Crystal; Symmetry; System; Theory; Remark; Result
Tl4Ga4S6TeSe; Cm; -; HSE06; doubtful: it relaxed to a cell whose proportions differ from the given one's by over 8%; enthalpy of formation -0.4 eV atom⁻¹
Rb2MnCl4; I4/mmm; I substituting for Cl (I_Cl) (next to 1 Mn), 1 out of 16; PBEsol+DMFT; -; "maximum PM-phase persistent d-shell moment 4.865 μ_B; highest instantaneous on-site magnetic moment of the d electrons 4.878 μ_B"
Hf2Pt2AlSb; I-42d; -; MACE-MPA-0+D3(BJ) (machine-learned potential); -; bulk modulus 162 GPa
FrKCl2; R-3m; neutral interstitial K (K_i), 28-atom supercell, referenced to the pure elements; HSE06; doubtful: it includes the strain energy of another functional's geometry; E_form 2.2 eV
(111) YbPb3 surface; Pm-3m; 11.1-Å-thick slab; r²SCAN+SOC; -; workfunction 3.7 eV
(100) DyNi2P2 surface; I4/mmm; 3.8-Å-thick slab; PBEsol+DMFT; -; "maximum PM-phase persistent d-shell moment 0.049 μ_B; highest instantaneous on-site magnetic moment of the d electrons 0.967 μ_B; m*/m_band 1.126"
Fe2PdNi6; C2/m; (001) surface, 7.1 Å film; MACE-MPA-0 (machine-learned potential); -; E_surf 2.6 J/m²
Cd5B3O9Cl; Cm; neutral vacant O site (Va_O) (site 3 of 5), 36-atom supercell, referenced to the pure elements; PBEsol; -; E_form 4.5 eV
Ta2Co3Si; P63/mmc; (10-10) surface, 4.2 Å film; HISS; -; workfunction 4.0 eV
AuCu2Zn; I-4m2; -; r²SCAN+rVV10; -; atomic volume 13 Å^3/atom
(110) Sc3Zr surface; P4/mmm; 11.3-Å-thick slab; r2SCAN; -; E_surf 1.3 J/m²
δ-Al3Ni2; -; Cu substituting for Al (Cu_Al) (6-fold site), 1 out of 18; r²SCAN+rVV10; -; DOS within ~0.4 eV of E_F 0.316 states/eV per atom